Calculated properties

With DFT-r2SCAN, we obtain for Sc2InN (space group R-3m) a N_3d(EF) of Sc in states/(eV·Sc atom) of 0.80, a N_5s(EF) of In in states/(eV·In atom) of 0.037, a N_5p(EF) of In in states/(eV·In atom) of 0.28 and a N_2p(EF) of N in states/(eV·N atom) of 0.036.
With DFT-r2SCAN, we obtain for Nb2Rh9Pd (space group P4/mmm) a λ_dip (reflectance) of 450 nm and a R at the reflectance dip of 65 %.
Calculations on wurtzite InBi with r2SCAN+rVV10 yield a Vzz at the In nucleus of 0.42 ×10²¹ V/m², a quadrupole asymmetry parameter for indium of 0.00, an absolute value of eQV_zz/h at the indium nucleus of 7.77 MHz, a highest In NQR frequency of 1.30 MHz, a Vzz at the Bi nucleus of 1.93 ×10²¹ V/m² and a quadrupole asymmetry parameter for bismuth of 0.00.
Calculations on C13H13N3OS (space group P2_1) with r2SCAN+rVV10 yield a ΔEf of -0.07 eV/atom.
Calculations on KSrBr3 (space group R-3) with DFT-HSE06 yield a computed Eg (direct) of 5.81 eV, a computed fundamental gap including spin–orbit effects of 5.66 eV and a computed lowest direct bandgap including spin-orbit interaction of 5.66 eV.
With DFT-r2SCAN, we obtain for Eu2NiH6 (space group I4/mmm) a V/N of 9.9 Å3/atom.
Calculations on ScZrPdAu (space group F-43m) with DFT-r2SCAN yield a 3d-projected electron count per Sc site in the occupied bands of 1.7, a mean energy of the filled scandium 3d states measured from the Fermi level of -2.45 eV, a 4d-projected electron count per Zr site in the occupied bands of 3.1, a mean energy of the filled zirconium 4d states measured from the Fermi level of -2.43 eV, a 4d-projected electron count per Pd site in the occupied bands of 9.2 and a mean energy of the filled palladium 4d states measured from the Fermi level of -3.55 eV.
With DFT-r2SCAN, we obtain for Nb6C5 (space group P3_112) a minimum niobium–carbon bond distance d_min of 2.10 Å.
With DFT-r2SCAN, we obtain for the 193Ir Mössbauer spectrum of MgIrBi (space group F-43m) an Ir Mössbauer shift δ (w.r.t. Ir metal) of 0.33 mm/s and a quadrupolar splitting for Ir of 0.00 mm/s.
With DFT-HSE06, we obtain for C13H14ClN3O2 (space group P2_1) a computed VBM–CBM gap of 4.43 eV.
With r2SCAN+U, we obtain for CaFe2(PO4)2 (space group C2/c) a ΔEf of -2.51 eV/atom.
Calculations on CaMgIr2Ga2 (space group P-3m1) with DFT-r2SCAN yield an Im ε_inter at ħω = 3 eV of 8.0 and an Im ε_inter at ħω = 5 eV of 5.7.
Calculations on Ti4Mn3Al (space group P4/mmm) with DFT-r2SCAN yield a volume-normalised absorption cross-section of a small spherical particle in water over 400–700 nm of 9.3 μm²/μm³ and a volume-normalised absorption cross-section of a small spherical particle in water over 700–1350 nm of 3.7 μm²/μm³.
With DFT-r2SCAN, we obtain for FeTeS (space group Pmn2_1) a Vzz at the Fe nucleus of -2.61 ×10²¹ V/m², a quadrupole asymmetry parameter for iron of 0.25, a Vzz at the Te nucleus of 49.9 ×10²¹ V/m², a quadrupole asymmetry parameter for tellurium of 0.16, a Vzz at the S nucleus of 10.5 ×10²¹ V/m² and a quadrupole asymmetry parameter for sulfur of 0.42.
Calculations on Co2SnP (space group Pmmn) with DFT-r2SCAN yield a V/N of 13.8 Å3/atom.
With DFT-r2SCAN, we obtain for NbRe (space group Pm-3m) an Im ε_inter at ħω = 3 eV of 25 and an Im ε_inter at ħω = 5 eV of 23.
Calculations on C12H28BrN (space group I-4) with r2SCAN+rVV10 yield a mh* along c of 12 m_0.
With r2SCAN+rVV10, we obtain for Rb3P2Cl9 (space group P-3m1) a me* of 0.54 m_0.
With DFT-r2SCAN, we obtain for BiInF4 (space group I41/amd) an avg. Bader charge (Bi) of 2.26 e, an avg. Bader charge (In) of 0.97 e and an avg. Bader charge (F) of -0.81 e.
With DFT-r2SCAN, we obtain for SrPd4Si (space group Pmma) a ⟨V_Bader⟩(Sr) of 17.9 Å³, a ⟨V_Bader⟩(Pd) of 19.7 Å³ and a ⟨V_Bader⟩(Si) of 11.5 Å³.
With r2SCAN+rVV10, we obtain for Rb2Tl2Se3 (space group C2/m) a V/N of 38.0 Å3/atom.
Calculations on CaMnBi2 (space group P4/nmm) with r2SCAN+rVV10 yield a real part of the dielectric function at 633 nm of 3.5 and an ε2 at 633 nm of 10.
Calculations on Sr2Rh4SnBi3 (space group P-4m2) with DFT-r2SCAN yield a 4d-projected electron count per Rh site in the occupied bands of 8.6, a mean energy of the filled rhodium 4d states measured from the Fermi level of -2.27 eV, a 5s-projected electron count per Sn site in the occupied bands of 1.5, a mean energy of the filled tin 5s states measured from the Fermi level of -7.68 eV, a 5p-projected electron count per Sn site in the occupied bands of 2.8 and a mean energy of the filled tin 5p states measured from the Fermi level of -2.98 eV.
With DFT-r2SCAN, we obtain for tetragonal Sr2MgWO6 an electron density-of-states effective mass of 3.2 m_0, an electron effective density of states (Nc) at 300 K of 1.4e+20 per cm³, an energy offset of the second conduction band from the first of 0.30 eV, a valence-band hole effective mass of 2.2 m_0, a hole DOS effective mass of 8.3 m_0 and a valence band effective density of states Nv at 300 K of 6e+20 per cm³.
With r2SCAN+U, we obtain for AmV2(P2O7)2 (space group P-1) a minimum phosphorus–oxygen bond distance d_min of 1.50 Å, a minimum vanadium–oxygen bond distance d_min of 1.95 Å and a minimum americium–oxygen bond distance d_min of 2.45 Å.
With r2SCAN+U, we obtain for NaPuCl5 (space group C2/c) a saturation magnetisation μ_0M_s of 0.23 T.
Calculations on Zr3Ni20B6 (space group Fm-3m) with DFT-r2SCAN yield an ωp of 2.47 eV, a root-mean-square Fermi velocity of 1.87 ×10⁵ m/s and a ρ·λ of 16.4 ×10⁻¹⁶ Ω m².
With DFT-r2SCAN, we obtain for TbCuSb2 (space group P4/nmm) a 5p-projected electron count per Sb site in the occupied bands of 3.6 and a mean energy of the filled antimony 5p states measured from the Fermi level of -3.23 eV.
With DFT-HSE06, we obtain for Rb2CuVBr6 (space group P-3m1) a computed VBM–CBM gap of 1.45 eV.
With DFT-r2SCAN, we obtain for Rb2PdCl2F4 (space group I4/mmm) a ΔEf of -2.01 eV/atom.
Calculations on K3(HF)2(HSO4)(SO4) (space group C2) with DFT-r2SCAN yield a ΔEf of -1.84 eV/atom.
Calculations on TaNb2Ru (space group F-43m) with DFT-r2SCAN yield an Im ε_inter at ħω = 0.5 eV of 67, an Im ε_inter at ħω = 0.75 eV of 70, an Im ε_inter at ħω = 1 eV of 63, an Im ε_inter at ħω = 1.25 eV of 61, an Im ε_inter at ħω = 1.5 eV of 46 and an Im ε_inter at ħω = 2 eV of 29.